Task: estimate the GGA-PBEsol result for V4GaC3 (space group P63/mmc).
Answer: B0 241 GPa

Q: What does r²SCAN give for the La-Pd-Ga compound La3Pd6Ga2 (space group Im-3m)?
A: The B0 is 78 GPa.

Q: What does r²SCAN give for orthorhombic perovskite YScO3?
A: The B0 is 178 GPa.

Q: What does r²SCAN give for BaMg2Si2O7 (space group Cmcm)?
A: The B0 is 90 GPa.

Task: estimate the r2SCAN+rVV10 result for the Y-Ga compound YGa (space group Cmcm).
Answer: B0 74 GPa

Task: estimate the r²SCAN result for the La-Co-In compound LaCoIn4 (space group Cmcm).
Answer: B0 62 GPa

Q: What does r2SCAN+rVV10 give for Ag2ZnSiTeS3 (space group P1)?
A: The B0 is 54 GPa.

Task: estimate the r²SCAN result for the Sr-Pd-In compound Sr2PdIn6 (space group P-3m1).
Answer: B0 49 GPa

Q: What does r2SCAN+rVV10 give for beta-NaAlO2?
A: The B0 is 90 GPa.

Q: What does r2SCAN+rVV10 give for calcium bismuth vanadium oxide (Ca2BiVO6) (space group Cmc21)?
A: The B0 is 78 GPa.

Q: What does r²SCAN give for Lu8NiGe3O20 (space group P1)?
A: The B0 is 83 GPa.

Task: estimate the r2SCAN+rVV10 result for AgPN2 (space group I-42d).
Answer: B0 204 GPa

Task: estimate the r2SCAN+rVV10 result for Lu2Be2SiO7 (space group P-421m).
Answer: B0 182 GPa

Q: What does r²SCAN give for V6CoRh (space group Pm-3)?
A: The B0 is 223 GPa.

Q: What does r2SCAN+rVV10 give for cadmium arsenide (CdAs2) (space group P-3m1)?
A: The B0 is 57 GPa.

Task: estimate the r²SCAN result for scandium iron germanide (ScFeGe) (space group P-62m).
Answer: B0 111 GPa

Task: estimate the r²SCAN result for AlTi3N4 (space group Pm-3m).
Answer: B0 287 GPa

Q: What does r2SCAN+rVV10 give for BiTiO3Br (space group C2/m)?
A: The B0 is 60 GPa.

Task: estimate the r²SCAN result for Ni3In7 (space group Im-3m).
Answer: B0 88 GPa

Task: estimate the r²SCAN result for the Tm-Fe-Al compound TmFe2Al (space group P63/mmc).
Answer: B0 98 GPa

Task: estimate the r²SCAN result for Ga2SiS (space group I-42d).
Answer: B0 69 GPa

Q: What does r2SCAN+U give for Mn3Cr2Si3O12 garnet?
A: The B0 is 169 GPa.

Task: estimate the DFT-LDA result for Cu2GeTe3 (space group Imm2).
Answer: B0 64 GPa

Task: estimate the r²SCAN result for titanium telluride (TiTe4) (space group P4/mcc).
Answer: B0 31 GPa

Task: estimate the r2SCAN+rVV10 result for potassium silver tin selenide (K2Ag2SnSe4) (space group P2/c).
Answer: B0 28 GPa

Q: What does r2SCAN+U give for thortveitite-type Mn2P2O7?
A: The B0 is 126 GPa.

Q: What does GGA-PBEsol give for LiPt7 (space group Fm-3m)?
A: The B0 is 254 GPa.

Q: What does r²SCAN give for indium zirconium nitride (InZr3N2) (space group P63/mmc)?
A: The B0 is 169 GPa.

Q: What does r²SCAN give for lanthanum titanium germanide (LaTiGe3) (space group P63/mmc)?
A: The B0 is 97 GPa.

Task: estimate the r2SCAN+rVV10 result for CoSb3C8N8H20F24 (space group P1).
Answer: B0 20 GPa

Q: What does r2SCAN+rVV10 give for AgInGeSe4 (space group I-4)?
A: The B0 is 37 GPa.

Task: estimate the r2SCAN+rVV10 result for Co2AuTe4 (space group C2/m).
Answer: B0 78 GPa